Simulation summary

formula; symmetry; theory; result
K2FeAu(CN)4; P2/m; r2SCAN; "max. atomic moment 2.49 μ_B; saturation magnetization 0.15 T; energy change from FM to the most stable non-FM ordering 17 meV per magnetic atom"
Ti2Nb3Rh3C; P63/mcm; r2SCAN; "max. atomic moment 0.05 μ_B; saturation magnetization 0.03 T; absolute value of the spin polarization at EF 13 %; energy change from FM to the most stable non-FM ordering 1 meV per magnetic atom"